Simulation summary

[DFT-LDA] monolayer TiOCl2 in the NbOI2 structure, with the ferroelectric distortion removed, ferroelectric-phase lattice kept (remark: not checked against measurements): total energy minus that of the polar form = 110.08 meV per 8-atom cell
[DFT (PBEsol)] an NbOI2-type monolayer of NbOBr2, at -1% biaxial strain, in a form with no polar shift, on the polar form's lattice (remark: not checked against measurements): total energy minus that of the polar form = 1.31 meV per 8-atom cell
[DFT (PBEsol)] monolayer TiOF2 in the NbOI2 structure, in a form with the cell's two metals shifted opposite ways, on its own relaxed lattice (remark: not checked against measurements; the polar form is unstable): total energy minus that of the polar form = -37.88 meV per 8-atom cell
[DFT (r2SCAN)] Janus monolayer TaOClBr of NbOI2 type with Cl on top and Br on the bottom, with the ferroelectric distortion removed, ferroelectric-phase lattice kept (remark: not checked against measurements; it has no polar well): total energy minus that of the polar form = 0.02 meV per 8-atom cell
[DFT (PBEsol)] monolayer NbOCl2 in the NbOI2 structure, paraelectric structure with the lattice parameters of the polar phase, at a biaxial strain of -2% (remark: not checked against measurements; it has no polar well): total energy minus that of the polar form = 0.0 meV per 8-atom cell
[DFT (PBEsol)] monolayer TiOI2 in the NbOI2 structure, antipolar configuration, cell rows with alternating polarization, in-plane lattice fixed to the polar form (remark: not checked against measurements; rough, as the gap is nearly or fully closed; the gap closes away from the polar form, so it's sensitive to the k-mesh): total energy minus that of the polar form = 2.4 meV per 8-atom cell
[DFT (r2SCAN)] Janus monolayer NbOClBr of NbOI2 type with Cl on top and Br on the bottom, in a form with the cell's two metals shifted opposite ways, on the polar form's lattice (remark: not checked against measurements): total energy minus that of the polar form = 9.12 meV per 8-atom cell
[HSE06 on r²SCAN+rVV10 geometries] single-layer NbOI2 sheet with the NbOI2-type lattice, at -2% strain along the halogen-bridged axis with the other axis held, in a form with no polar shift, on the polar form's lattice (remark: not checked against measurements): total energy minus that of the polar form = 58.50 meV per 8-atom cell